Computed values

Formula; Symmetry; Method; Remark; Result
Li2CuI3; Cc; r2SCAN+rVV10; -; "field gradient Vzz (Cu) -0.21 ×10²¹ V/m²; field gradient's asymmetry (Cu) 0.31; quadrupole coupling size (Cu) 1.10 MHz; highest NQR line (Cu) 0.559 MHz"
NaYGe2O6; C2/c; hybrid DFT (HSE06); -; "calculated least direct gap 5.49 eV; calculated band gap with spin-orbit coupling 5.43 eV"
Sr2AuAl6Si4; R-3m; DFT (r2SCAN); -; volume 21.6 Å³ per atom
FrHS3; P21; r2SCAN+rVV10; -; "electron density of states mass 1.2 m_e; effective density of conduction states at 300 K 3.1e+19 per cm³; distance to the next conduction band 0.67 eV; hole mass 3.3 m_e; hole density of states mass 5.1 m_e; effective density of valence states at 300 K 2.9e+20 per cm³"
HfPtSn; F-43m; DFT (r2SCAN); -; "energy above hull 0.0 meV/atom; cohesive energy 6.19 eV/atom; density 12.81 g/cm³; formation energy with spin-orbit coupling -1.087 eV/atom"
PtAg2Au2; P-1; DFT (r2SCAN); -; states at the Fermi level 0.27 per eV per atom
La2Co3CuGe4; P-4m2; DFT (r2SCAN); -; "states at the Fermi level per eV per atom of its element (La 5d) 0.47; states at the Fermi level per eV per atom of its element (La 4f) 0.076; states at the Fermi level per eV per atom of its element (Co 3d) 0.78; states at the Fermi level per eV per atom of its element (Cu 3d) 0.11; states at the Fermi level per eV per atom of its element (Ge 4s) 0.027; states at the Fermi level per eV per atom of its element (Ge 4p) 0.23"
NiAs2; Pbca; DFT (r2SCAN); -; resistivity times mean free path along worst axis 64.5 ×10⁻¹⁶ Ω m²
MgIn; R-3m; DFT (r2SCAN); -; "quadrupole coupling size (In) 266 MHz; highest NQR line (In) 44.3 MHz"
Fr3Rb2IO6; C2/m; hybrid DFT (HSE06); -; calculated band gap 2.91 eV
Heusler Ni2MnSb; Fm-3m; r2SCAN+SOC; -; "orbital moments (spins along a, Ni) 0.011 μB; orbital moments (spins along a, Mn) 0.013 μB"
Ba3Mn2TaO9; C2/m; r2SCAN+U; -; "hole mass (at 2° from [10−1]) 0.17 m_e; hole mass (along b) 3.7 m_e; hole mass (at 18° from [101]) 4.3 m_e"
Ca5Pt2Sb; I4/mcm; DFT (r2SCAN); metallic, and in good metals electrons carry most of the heat; "bulk over shear modulus 2.02; longitudinal sound speed 3.64 km/s; transverse sound speed 1.99 km/s; mean sound speed 2.22 km/s; Debye temperature 219 K; minimum lattice thermal conductivity 0.47 W/(m K)"
Ba2Pd2Ga; C2/c; DFT (r2SCAN); -; resistivity times mean free path along worst axis 83.4 ×10⁻¹⁶ Ω m²
ScHfTi; Cmcm; DFT (r2SCAN); -; "quadrupole coupling size (Hf) 807 MHz; highest NQR line (Hf) 158 MHz; field gradient Vzz (Ti) 0.99 ×10²¹ V/m²; field gradient's asymmetry (Ti) 0.41; quadrupole coupling size (Ti) 5.94 MHz; highest NQR line (Ti) 1.25 MHz"
CH5NaO6P2; P21/c; r2SCAN+rVV10; -; formation energy -1.52 eV per atom
CaLa5Se6; C2/m; r2SCAN+rVV10; -; "mean Bader charge (Ca) 1.45 e; mean Bader charge (La) 1.55 e; mean Bader charge (Se) -1.53 e"
Ba3Pd2Pt7; R-3m; DFT (r2SCAN); metallic, and in good metals electrons carry most of the heat; "bulk over shear modulus 2.60; longitudinal sound speed 3.78 km/s; transverse sound speed 1.90 km/s; mean sound speed 2.13 km/s; Debye temperature 233 K; minimum lattice thermal conductivity 0.57 W/(m K)"
Sc2Co4GaGe3; P-4m2; DFT (r2SCAN); metallic, and in good metals electrons carry most of the heat; "bulk over shear modulus 3.84; longitudinal sound speed 5.16 km/s; transverse sound speed 2.27 km/s; mean sound speed 2.56 km/s; Debye temperature 312 K; minimum lattice thermal conductivity 0.90 W/(m K)"
Ce2Fe17C3; R-3m; DFT (r2SCAN); -; states at the Fermi level 0.63 per eV per atom
Ca2MgPuO6; P21/c; DFT (r2SCAN); -; volume 12.6 Å³ per atom
RbTmP4O12; P21/c; DFT (r2SCAN); -; "mean Bader charge (Rb) 0.91 e; mean Bader charge (Tm) 2.38 e; mean Bader charge (P) 3.87 e; mean Bader charge (O) -1.57 e"
ordered BaGe0.5Si1.5O5; P21; hybrid DFT (HSE06); -; "calculated least direct gap 6.20 eV; calculated band gap with spin-orbit coupling 6.10 eV"
BaCo2Ga9; P6/mmm; DFT (r2SCAN); -; "mean Bader basin volume (Ba) 26.5 Å³; mean Bader basin volume (Co) 13.5 Å³; mean Bader basin volume (Ga) 17.4 Å³"